- InGaZnO4 (space group P2/m), defect pair of a Li dopant on a Zn site and a F dopant on an O site (LiZn–FO), with its cations ordered, on the O site with 3 In + 1 Zn neighbours at a mean 2.12 Å, net spin 2 μB at charge +2 and 1 μB at charge +1: HSE06 hybrid DFT (remark: one charge would lose its carrier to a band; such energies were too low in their lab check) vertical emission energy if radiative (electron capture at charge +2) 1.92 eV, vertical photoionization energy (hole release from charge +2) 1.10 eV
- MoOF4 adsorbed on Mo(110) already carrying 10.7 F adatoms per square nanometre, 1.12 nm² cell: rev-vdW-DF2 (remark: the layer rearranges into a higher form than its reference, and a lower one may exist; an adsorbed state may be short-lived; the layer has a lower arrangement that the search missed) shortest bond from adsorbate Mo to surface Mo 2.65 Å, shortest bond from adsorbate F to surface Mo 2.11 Å, shortest bond from adsorbate O to surface Mo 2.06 Å, longest Mo-F bond length within the adsorbate 2.04 Å, Mo-O bond length within the adsorbate 2.07 Å
- otherwise H-covered diamond(001)-2×1, reaction H(g) + SiH3* → SiH2* + H2(g) (abstraction by a radical) at a surface C atom, a neighbouring C bears H, 1.01 nm² cell: ωB97M-V//r²SCAN+rVV10 with a CCSD(T) cluster correction (remark: r2SCAN+rVV10 missed its lab check on barriers; no saddle was found) overall barrier (largest rise from any state to a later one, desorption included) 0.06 eV
- Ir (space group Fm-3m), kink in the A step (close-packed, with a square microfacet) on the (111) surface, unreconstructed, from the vicinal (9 7 13) surface with kinks 6.8 Å apart and terraces 9.1 Å wide, for the Ir atom with 6 neighbours within 3.25 Å: DFT (PBEsol) outward displacement from the bulk site (normal to the vicinal surface) -0.16 Å, mean change in its bond lengths from the bulk -3.4 %, centre of its occupied d states (relative to the Fermi level) -2.78 eV
- Bi-substituted ZnO (P63mc, Zn-site dopant fraction 1.39%, dopant density 5.9×10²⁰ cm⁻³), periodic array of neutral dopants, at the undoped r2SCAN lattice, no spin-orbit coupling: r2SCAN meta-GGA (remark: the same calculation in HSE06 missed its lab check) optical effective mass along c (undoped host with as many electrons in rigid bands) 0.385 m_e, optical effective mass perpendicular to c (undoped host with as many electrons in rigid bands) 0.401 m_e
- Si, defect pair of a substitutional Ga atom and a substitutional B atom (GaSi–BSi), charge 0: r2SCAN meta-GGA (remark: such values missed their lab check; the ground state's spin is unsure; HSE06 may give another structure; one k-point can split like atoms by about 0.3 eV; the frozen core may make Si's shifts 10 to 20% too large) initial-state Si 2p binding-energy shift from the perfect crystal (one atom 2.6 Å from the defect's centre, the lower in value of 2 sorts there) -0.13 eV, initial-state Si 2p binding-energy shift from the perfect crystal (mean over 2 atoms 2.6 Å from the defect's centre, the higher in value of 2 sorts there) -0.07 eV, initial-state Si 2p binding-energy shift from the perfect crystal (mean over 3 atoms 3.1 Å from the defect's centre) -0.44 eV, initial-state Si 2p binding-energy shift from the perfect crystal (mean over 5 atoms 3.9 Å from the defect's centre) -0.11 eV, initial-state Si 2p binding-energy shift from the perfect crystal (mean over 5 atoms 4.1 Å from the defect's centre) -0.19 eV, initial-state Si 2p binding-energy shift from the perfect crystal (mean over 3 atoms 4.6 Å from the defect's centre) -0.01 eV
- α-cristobalite SiO2(101) with 4.9 single silanols per nm², band of the Si-O stretch of OH bonded to Si (mixed with the bend of OH bonded to Si; motion of the slab's own bonds; 5 modes per cell) at the reacting site before the step O-H* + Hf(NEtMe)4 → O-Hf(NEtMe)3* + HNEtMe, 1.6 nm² cell: rev-vdW-DF2 mean length of the stretching bonds 1.644 Å
- lone cobalt adatom on a pseudomorphic Cu monolayer film on Rh(111): DFT (PBEsol) (remark: the added element's arrangement is assumed) energy change on exchange with a surface atom -0.786 eV